Simulation summary

N12 predicts that SrCaTe4 (P4/nbm, no. 125) has a calculated band gap of 0.00 eV.
HSE06 predicts that a (10-11)-oriented film of Mn3Sn2 (thickness of about 9 Å, with substitution of the outermost Sn by Pb) (remark: doubtful: the result may owe much to the strain of another method's geometry) has a work function of 4.28 eV.
HSE06 gives a neutral vacancy on the Ga sublattice (4-fold site) in YZn2Ga2 (P4/nmm, no. 129) (30-atom simulation cell) a density of states within about 0.4 eV of the Fermi level of 0.254 states/eV per atom.
HSE06+D3(BJ) gives an ultrathin sheet of In2SSe2 (C2/m, no. 12) (1L nanosheet) a mean electron mass of 0.46 electron masses.
BEEF-vdW gives the (001) surface of Ti5Se4 (I4/m) (3.4 Å film) (remark: doubtful: it includes the strain energy of another functional's geometry) a surface energy of 1.13 J/m².
HSE06 predicts that P substituting for N in Sc3SnN2 (P63/mmc, no. 194) (1/12 substitution) has a substitution energy of 2.08 eV.
MACE-MPA-0 (machine-learned potential) gives Pd substituting for Zn in Ti2ZnN (P63/mmc, no. 194) (1/8 substitution) a substitution energy of -0.49 eV.
MACE-MPA-0 (machine-learned potential) predicts that Na2LiSc6Nb3N12 (Fmm2, no. 42) has a transverse speed of sound in a polycrystal of 4.855 km/s and an elastic Debye temperature of 708.9 K.
HSE06 predicts that a (100)-oriented surface of ZrNiCuSi2 (I-4m2, no. 119) (3.7-Å-thick slab) has a calculated band gap of 0.00 eV.
HSE06 gives a (100)-oriented surface of Li3UO4 (I4/mmm, no. 139) (11.1-Å-thick slab) (remark: doubtful: the result may owe much to the strain of another method's geometry) a calculated band gap of 1.79 eV.
r²SCAN predicts that Ag substituting for Zn (site 2 of 3) in Zn2SiO4-V (Imma) (1 in 8) has a net spin moment of the cell of 1 μB and a largest spin moment on one atom of 0.465 μB.
r²SCAN predicts that CaMg2Tl4Al2 (C2/m, no. 12) has a reflectance at 589 nm of 74.48 %, a refractive index at 589 nm of 2.252, an extinction coefficient at 589 nm of 4.971, a refractive index at 193 nm of 0.322 and an extinction coefficient at 193 nm of 1.802.